Computed values

Task: estimate the r2SCAN meta-GGA result for MoRh₄Pt₄ (#139).
Answer: electric field gradient Vzz at Pt -3.28 ×10²¹ V/m² and asymmetry parameter of the electric field gradient at Pt 0.49

Task: estimate the r2SCAN meta-GGA result for TiFe₂Pt (#123).
Answer: electric field gradient Vzz at Pt -8.27 ×10²¹ V/m² and asymmetry parameter of the electric field gradient at Pt 0.00

Q: What does r2SCAN meta-GGA give for Zr₅Au₃S (#193)?
A: The electric field gradient Vzz at Au is 21.7 ×10²¹ V/m², the asymmetry parameter of the electric field gradient at Au is 0.44, the absolute value of eQV_zz/h at the gold nucleus is 287 MHz and the maximum gold nuclear quadrupole resonance (NQR) frequency is 148 MHz.

Task: estimate the r2SCAN meta-GGA result for NiRhPt (#63).
Answer: electric field gradient Vzz at Pt 0.38 ×10²¹ V/m² and asymmetry parameter of the electric field gradient at Pt 0.55

Task: estimate the r2SCAN meta-GGA result for Hf₂ZrAu₄Sn₄ (#121).
Answer: electric field gradient Vzz at Au 5.28 ×10²¹ V/m², asymmetry parameter of the electric field gradient at Au 0.25, absolute value of eQV_zz/h at the gold nucleus 69.8 MHz and maximum gold nuclear quadrupole resonance (NQR) frequency 35.2 MHz

Task: estimate the r2SCAN meta-GGA result for YPdAuZn (#160).
Answer: electric field gradient Vzz at Au 18.1 ×10²¹ V/m², asymmetry parameter of the electric field gradient at Au 0.00, absolute value of eQV_zz/h at the gold nucleus 239 MHz and maximum gold nuclear quadrupole resonance (NQR) frequency 120 MHz

Task: estimate the r2SCAN+rVV10 result for Ca4Pt (Cmce).
Answer: electric field gradient Vzz at Pt 1.67 ×10²¹ V/m² and asymmetry parameter of the electric field gradient at Pt 0.39

Task: estimate the r2SCAN meta-GGA result for Zr₃IrAl₃ (#63).
Answer: electric field gradient Vzz at Ir 20.9 ×10²¹ V/m², asymmetry parameter of the electric field gradient at Ir 0.87, absolute value of eQV_zz/h at the iridium nucleus 413 MHz and maximum iridium nuclear quadrupole resonance (NQR) frequency 231 MHz

Q: What does r2SCAN meta-GGA give for AuAsF₆ (#15)?
A: The electric field gradient Vzz at Au is -9.81 ×10²¹ V/m², the asymmetry parameter of the electric field gradient at Au is 0.37, the absolute value of eQV_zz/h at the gold nucleus is 130 MHz and the maximum gold nuclear quadrupole resonance (NQR) frequency is 66.3 MHz.

Task: estimate the r2SCAN meta-GGA result for MgPtZn₂ (#139).
Answer: electric field gradient Vzz at Pt -13.9 ×10²¹ V/m² and asymmetry parameter of the electric field gradient at Pt 0.00

Q: What does r2SCAN meta-GGA give for Zr2MnIr (P4/mmm)?
A: The electric field gradient Vzz at Mn is 0.19 ×10²¹ V/m².

Q: What does r2SCAN+rVV10 give for Hg₃GeS₂F₆ (#164)?
A: The electric field gradient Vzz at Hg is -66.2 ×10²¹ V/m², the asymmetry parameter of the electric field gradient at Hg is 0.29, the absolute value of eQV_zz/h at the mercury nucleus is 620 MHz and the maximum mercury nuclear quadrupole resonance (NQR) frequency is 314 MHz.